First-principles data

Compound & Space group & System & Functional & Result \\
\hline
Y8Ti intermetallic & I4/mmm & (101) facet, d_slab = 8.8 Å & LDA & density of states within about 0.2 eV of the Fermi energy 1.818 states/eV per atom \\
NbWMo2 intermetallic & F-43m & - & MACE-MPA-0 (machine-learned potential) & polycrystalline P-wave velocity 6.203 km s⁻¹; polycrystalline shear wave velocity 3.032 km s⁻¹; Debye characteristic temperature from elastic data 399.3 K \\
Al3B5P5As3 & P3m1 & S substituting for P (site 1 of 5), 1 in 15 & r2SCAN & cell parameter a 3.513 Å; c lattice constant 23.65 Å; lattice volume change on a per-atom basis 0.767 % \\
Cd4STe3 & Pmm2 & - & HSE06 & computed widest gap in the density of states around E_F 1.313 eV; computed E_LUMO − E_HOMO 1.313 eV \\